When C on N's site next to Si on B's site in BN [F-43m] (charge +1, spin 1/2, about C3v symmetry, nucleus: B with 4 N at 1.56 Å, 2.83 Å from the atom with the most spin, mean of 3 alike) is calculated with r²SCAN on HSE06 geometries (remark: probably depends on the cell's size), the boron-11 quadrupole coupling constant (QCC) is 0.06 MHz and the Voronoi spin population of the atom is -0.003 electrons.